[DFT (r2SCAN)] V₅Ag in Cmmm: crystal density = 7.236 g/cc, average nearest-neighbor distance ⟨dNN⟩ = 2.478 angstrom, a = 4.466 angstrom, b = 12.28 angstrom, c-axis lattice parameter = 3.035 angstrom, mean Ag-site bond distance (CN = 14) = 2.840 angstrom
[DFT (r2SCAN)] Cu₄BP in P4/mmm: crystal density = 6.876 g/cc, average nearest-neighbor distance ⟨dNN⟩ = 2.212 angstrom, a = 3.623 angstrom, c-axis lattice parameter = 5.446 angstrom, mean Cu-site bond distance (CN = 10) = 2.477 angstrom
[DFT (r2SCAN)] ZnNiP in F-43m: crystal density = 6.319 g/cc, average nearest-neighbor distance ⟨dNN⟩ = 2.365 angstrom, a = 5.462 angstrom, mean Zn-site bond distance (CN = 4) = 2.365 angstrom
[hybrid DFT (HSE06)] Na₂YScTe₄ in P2/m: crystal density = 4.723 g/cc, average nearest-neighbor distance ⟨dNN⟩ = 3.046 angstrom, a = 7.483 angstrom, b = 4.319 angstrom, c-axis lattice parameter = 7.912 angstrom, ∠(a, c) of the conventional cell = 108.4 °
[DFT (r2SCAN)] InGa₅B₂N₈ in R3m: crystal density = 5.895 g/cc, average nearest-neighbor distance ⟨dNN⟩ = 1.806 angstrom, a = 3.091 angstrom, c-axis lattice parameter = 61.00 angstrom, average distance from the N site to the atoms in its nearest-neighbour shell = 1.897 angstrom
[DFT (r2SCAN)] MgAg₄P₂ in P4₂/mnm: crystal density = 6.607 g/cc, average nearest-neighbor distance ⟨dNN⟩ = 2.506 angstrom, a = 7.762 angstrom, c-axis lattice parameter = 4.319 angstrom, mean Ag-site bond distance (CN = 9) = 2.874 angstrom
[DFT (r2SCAN)] Nb₃Co in Pm3̄n: crystal density = 8.679 g/cc, average nearest-neighbor distance ⟨dNN⟩ = 2.602 angstrom, a = 5.055 angstrom, mean Co-site bond distance (CN = 12) = 2.826 angstrom
[DFT (r2SCAN)] Bi₂AsSe₂ in C2/m: crystal density = 7.518 g/cc, average nearest-neighbor distance ⟨dNN⟩ = 2.658 angstrom, a = 11.27 angstrom, b = 4.158 angstrom, c-axis lattice parameter = 13.29 angstrom, ∠(a, c) of the conventional cell = 112.6 °